Simulation summary

crystal	symmetry	case	theory	result
CsIn2Sb2	Immm	(001) surface	r2SCAN+rVV10	γ_surf 0.25 J/m²
LiHgGaTe₃ (lithium mercury gallium telluride)	No. 20	bands: hse06, direction: fastest, kelvin: 300, field: 100, length: 50	ensemble Monte Carlo (on r2SCAN's valleys corrected by HSE06)	maximum electron drift velocity 0.98 10⁷ cm/s; electric field to reach 90% of the maximum electron drift velocity 14 kV/cm; threshold field E_th for peak electron velocity 19 kV/cm; drop in electron drift velocity from its peak to its value at twice the peak field 30 %; electron drift velocity at 100 kV/cm 0.47 10⁷ cm/s; average energy per electron in an electric field of 100 kV/cm 0.507 eV